DFT results

In2GaSbAs2 (Imm2) by GGA-PBEsol -> unit-cell parameter a 4.316 angstrom, lattice parameter b 12.87 angstrom, length of lattice vector c 6.108 angstrom, volumetric mass density 5.588 g cm⁻³, mean nearest-neighbour distance 2.550 angstrom
Hg4S3Te (Cm), at 4 GPa by GGA-PBE -> unit-cell parameter a 15.21 angstrom, lattice parameter b 4.267 angstrom, length of lattice vector c 7.086 angstrom, volumetric mass density 8.119 g cm⁻³, mean nearest-neighbour distance 2.526 angstrom, mean bond length between the Hg site and its 4 nearest neighbours 2.644 angstrom
InGa2AlO6 (Cm), (001) in-plane biaxial strain of +0.8% by GGA-PBEsol -> unit-cell parameter a 12.63 angstrom, lattice parameter b 3.135 angstrom, length of lattice vector c 5.877 angstrom, volumetric mass density 5.525 g cm⁻³, mean nearest-neighbour distance 1.860 angstrom, smallest first-neighbour distance of aluminum 1.761 angstrom
MnFeGe (P63/mmc) by GGA-PBEsol -> unit-cell parameter a 4.054 angstrom, length of lattice vector c 4.970 angstrom, volumetric mass density 8.610 g cm⁻³, mean nearest-neighbour distance 2.389 angstrom [expt.: a = 4.1 Å (NiAs type)]
AgZn3 (P-6m2) by GGA-PBE -> unit-cell parameter a 2.861 angstrom, length of lattice vector c 8.793 angstrom, volumetric mass density 8.099 g cm⁻³, mean nearest-neighbour distance 2.732 angstrom, smallest first-neighbour distance of silver 2.786 angstrom, maximum distance from Ag to its first-shell neighbors 2.861 angstrom
InGa4AlP6 (P3m1) by r²SCAN -> unit-cell parameter a 3.897 angstrom, length of lattice vector c 19.33 angstrom, volumetric mass density 3.963 g cm⁻³, mean nearest-neighbour distance 2.379 angstrom
SrCaNi5Zn5 (Cmm2) by GGA-PBE -> unit-cell parameter a 5.319 angstrom, lattice parameter b 9.074 angstrom, length of lattice vector c 7.965 angstrom, volumetric mass density 6.462 g cm⁻³, mean nearest-neighbour distance 2.581 angstrom, smallest first-neighbour distance of zinc 2.473 angstrom
TaNb3S8 (P2/m) by PBE+D3(BJ) -> unit-cell parameter a 5.755 angstrom, lattice parameter b 3.326 angstrom, length of lattice vector c 12.05 angstrom, volumetric mass density 5.225 g cm⁻³, mean nearest-neighbour distance 2.464 angstrom, angle β between the conventional lattice vectors a and c 99.28 deg